Calculated properties

According to r2SCAN-D4/SMD//B3LYP-D4 with 12 explicit outer waters, the aqueous equilibrium [WO2(OH)(H2O)3]⁺ ⇌ [WO2(OH)2(H2O)2] + H⁺ (remark: the same calculation in ωB97M-V/SMD missed its lab check; the method's mean absolute error on like measurements is 2.6 log units) has a negative base-10 logarithm of the acid dissociation constant at 25 °C of 0.6.